Computed values

Task: estimate the LC-ωPBE-D3(BJ)/SMD//B3LYP-D4 result for Si–C bond cleavage in the SiC or SiCO cluster model Si(OH)₃-CH₂SiH₃ by HF in aqueous solution (1 further explicit water, etchant at 1 mol/L, dissociative path) (remark: this method missed its lab check; the change with temperature is unreliable).
Answer: lg(k/s⁻¹) per bond from Eyring theory at 80 °C and c(etchant) = 1 mol/L -12.8

Q: What does DD-r²SCAN give for Au on Si's site in β-Si3N4 (space group P63/m) (net spin 1 μB at charge 0 and 0 μB at charge -1) (remark: the spin is unsure; such values missed their lab check)?
A: The lattice relaxation energy in charge state 0, starting from the relaxed structure of charge state -1 is 0.60 eV, the electron–phonon coupling strength (Huang–Rhys factor) in charge state 0, from the geometry of charge state -1 is 14, the effective vibrational energy ħΩ of the charge 0 state along the 0/-1 configuration coordinate is 31 meV, the lattice relaxation energy in charge state -1, starting from the relaxed structure of charge state 0 is 0.66 eV, the electron–phonon coupling strength (Huang–Rhys factor) in charge state -1, from the geometry of charge state 0 is 15 and the effective vibrational energy ħΩ of the charge -1 state along the 0/-1 configuration coordinate is 34 meV.

Q: What does r²SCAN-D4//ωB97X-D3(BJ) give for the gas-phase ion-pair formation e⁻ + BCl(NH2)2 → BCl(NH2)⁺ + NH2⁻ + e⁻ (remark: not checked against measurements)?
A: The thermodynamic threshold (T = 0 K) is 11.62 eV.

Q: What does PBEsol on HSE06 geometries give for the model's only Si atom bonded to one Ge, one H, one O and one Si in the Si0.75Ge0.25 in a stack of HfO₂/SiO₂/Si₀.₇₅Ge₀.₂₅(001) (channel strained to Si) (remark: atoms' shifts narrowly missed their lab check; one small model of the interface; the alloy is an ordered stand-in; the frozen core made Si's shifts 12% too large in test molecules)?
A: The initial-state Si 2p binding-energy shift (relative to the mean line inside the Si0.75Ge0.25) is 0.25 eV.

Task: estimate the PBEsol + Boltzmann transport with a constant mean free path result for hexagonal LaAu₂ intermetallic (space group P6/mmm, hexagonal) (r2SCAN structure) (remark: the same calculation in r2SCAN missed its lab check; the lattice has imaginary phonons at 295 K in one or more functionals).
Answer: 295 K Hall concentration (unsigned, from the mean Hall coefficient) 7.27 ×10²² cm⁻³ and μ_H(295 K) per nm of mean free path 0.704 cm²/Vs

Q: What does scalar-relativistic PBE0 give for the Kr–Tc pair (neutral atoms, isolated) (lowest electronic state found, relative to the separate atoms) (remark: not checked against measurements)?
A: The interatomic potential at 2.2 Å is 1.777 eV, the interatomic potential at 2.4 Å is 0.854 eV, the interatomic potential at 2.6 Å is 0.422 eV, the interatomic potential at 2.8 Å is 0.214 eV and the interatomic potential at 3 Å is 0.110 eV.

Q: What does RPBE//rev-vdW-DF2 give for RuCl₃ adsorbed at the Ru/Si-terminated (110) face of CsCl-type RuSi (remark: the same calculation in rev-vdW-DF2 missed its lab check)?
A: The adsorption energy (negative values indicate binding) is -2.78 eV and the formation energy w.r.t. Ru(s) + HCl(g) + H₂(g) is -0.58 eV.

Task: estimate the r²SCAN + spin-orbit coupling + Boltzmann transport with a constant mean free path result for orthorhombic AuGa intermetallic (space group Pnma, orthorhombic) (r2SCAN structure, axes b < a < c) (remark: not checked against measurements).
Answer: Δρ_⊥/ρ_0 (orbital, averaged over three axes, Bλ = 100 T·nm) 1.8 %, Δρ_⊥/ρ_0 (orbital, averaged over three axes, Bλ = 1000 T·nm) 47 %, relative resistivity change from orbital motion in a longitudinal magnetic field, averaged over three axes at Bℓ = 100 T nm 0.69 % and relative resistivity change from orbital motion in a longitudinal magnetic field, averaged over three axes at Bℓ = 1000 T nm 13 %

Q: What does RPBE//rev-vdW-DF2 give for SiCl4 adsorbed on Si-terminated NiSi2(111) precovered with 2.6 Me-amd per nm² (1.54 nm² cell, Me-amd: N,N'-dimethylacetamidinate) (remark: the same calculation in rev-vdW-DF2 missed its lab check on clean surfaces)?
A: The adsorption energy (negative values indicate binding) is 1.04 eV.

Q: What does r²SCAN with HSE06 band edges give for interstitial As in Al7BN8 (space group Cm) (an ordered alloy) (remark: a lower state may be missing; the host's gap may be too narrow)?
A: The trap level E_t − E_v (2+/+) is 2.52 eV, the trap depth E_c − E_t (2+/+) is 2.57 eV, the trap level E_t − E_v (+/0) is 3.00 eV, the trap depth E_c − E_t (+/0) is 2.09 eV, the trap level E_t − E_v (0/-) is 3.27 eV and the trap depth E_c − E_t (0/-) is 1.82 eV.

Task: estimate the one-shot HSE06 on r²SCAN+rVV10 orbitals and geometries result for a slab model of the antipolar orthorhombic Pbca ZrO₂ (201) surface (free-standing, 8 cation layers) (indexed on a 10.1 × 5.3 × 5.1 Å cell, with 3 H2O taken up on each face per 75 Å² cell) (remark: not checked against measurements; sensitive to the arrangement of H; the k-mesh can miss a band edge).
Answer: average ionization potential of the two surfaces 7.47 eV, electron affinity χ (two-surface average) 1.95 eV and theoretical energy gap (counting any surface states) 5.5 eV

Task: estimate the r²SCAN+rVV10 with HSE06 band edges result for interstitial W in 2H-MoS2 (space group P63/mmc) (remark: a lower state may be missing).
Answer: 0–0 transition energy for electron capture starting from charge state +2 0.80 eV, relaxation energy for electron capture in charge state +2 0.04 eV and PL band width W(300 K) for electron capture by the +2 state 0.11 eV